Calculated properties

Task: estimate the transition-state theory on r²SCAN+rVV10 result for the reaction N-H* + MoO2Cl2 → N-MoO2Cl* + HCl at a full inhibitor layer of hexafluoroacetylacetone (enol) (bound by Hhfac + NH2* → C5HO2F6* + NH3; 1.7 per nm²), less one molecule per cell, on a-Si3N4 with 4.3 NH2/nm² and 4.3 NH/nm² (1.16 nm² cell, gas at 10 Pa) (remark: not checked against measurements; from a constrained structure, not a true saddle; its edge-sharing tetrahedra may be unusually reactive; one patch of a glass that a learned potential made; the slab has a lower form; with estimated vibrations).
Answer: log10 of the site-normalised net rate (s⁻¹) at 250 °C, parallel reactions not considered -0.5, log10 of the site-normalised net rate (s⁻¹) at 400 °C, parallel reactions not considered -0.5 and log10 of the site-normalised net rate (s⁻¹) at 550 °C, parallel reactions not considered -0.4

Task: estimate the transition-state theory on ωB97M-V//r²SCAN+rVV10 result for the reaction Ru(chd)(CO)3 → Ru(chd)(CO)2* + CO (Ru(chd)(CO)3 = tricarbonyl(1,3-cyclohexadiene)ruthenium) at a full inhibitor layer of bis(dimethylamino)dimethylsilane (bound by SiMe2(NMe2)2 + H* → SiC4H12N* + C2H7N; 2.1 per nm²) on amorphous SiO2 with 4.1×10¹⁴ OH/cm² (1.45 nm² cell, gas at 10 Pa) (remark: not checked against measurements; one patch of a glass that a learned potential made; the slab has a lower form; with estimated vibrations).
Answer: log10 of the site-normalised net rate (s⁻¹) at 150 °C, parallel reactions not considered -14.5, log10 of the site-normalised net rate (s⁻¹) at 250 °C, parallel reactions not considered -11.8 and log10 of the site-normalised net rate (s⁻¹) at 350 °C, parallel reactions not considered -9.9

Q: What does transition-state theory on HSE06-D3(BJ)//r²SCAN+rVV10 give for the reaction O-H* + MoCp2H2 → O-MoH2(C5H5)* + CpH (MoCp2H2 = bis(cyclopentadienyl)dihydridomolybdenum) at a full inhibitor layer of bis(dimethylamino)dimethylsilane (bound by SiMe2(NMe2)2 + H* → SiC4H12N* + C2H7N; 1.8 per nm²), less one molecule per cell, on amorphous Al2O3 with 7.2 OH per nm² (1.11 nm² cell, gas at 10 Pa) (remark: not checked against measurements; one patch of a glass that a learned potential made; the slab has a lower form; with estimated vibrations)?
A: The log10 of the site-normalised net rate (s⁻¹) at 150 °C, parallel reactions not considered is -14.1, the log10 of the site-normalised net rate (s⁻¹) at 250 °C, parallel reactions not considered is -11.0 and the log10 of the site-normalised net rate (s⁻¹) at 350 °C, parallel reactions not considered is -9.5.

Task: estimate the transition-state theory on r²SCAN+rVV10 result for the reaction Hf(OtBu)4 → Hf(OtBu)3* + OtBu* (Hf(OtBu)4 = tetrakis(tert-butoxo)hafnium) at a full inhibitor layer of (dimethylamino)trimethylsilane (bound by SiMe3(NMe2) → SiC5H14N* + ½ H2; 1.9 per nm²), less one molecule per cell, on bare ruthenium(0001) (1.57 nm² cell, gas at 10 Pa) (remark: not checked against measurements; an unconfirmed saddle; the product can fall back, so it assumes a further step that takes 1 s; with estimated vibrations).
Answer: log10 of the site-normalised net rate (s⁻¹) at 150 °C, parallel reactions not considered -11.7, log10 of the site-normalised net rate (s⁻¹) at 250 °C, parallel reactions not considered -12.9 and log10 of the site-normalised net rate (s⁻¹) at 350 °C, parallel reactions not considered -13.6

Q: What does transition-state theory on rev-vdW-DF2//r²SCAN+rVV10 give for the reaction [C5H4N]* + HfI4 → I* + [C5H4N]HfI3* at a full inhibitor layer of pyridine (bound by pyridine → C5H4N* + ½ H2; 4.7 per nm²), less one molecule per cell, on bare tungsten(110) (1.48 nm² cell, gas at 10 Pa) (remark: not checked against measurements; from a constrained structure, not a true saddle; the top may be a constrained point on the way into the layer; with estimated vibrations)?
A: The log10 of the site-normalised net rate (s⁻¹) at 150 °C, parallel reactions not considered is -2.9, the log10 of the site-normalised net rate (s⁻¹) at 250 °C, parallel reactions not considered is -3.2 and the log10 of the site-normalised net rate (s⁻¹) at 350 °C, parallel reactions not considered is -4.8.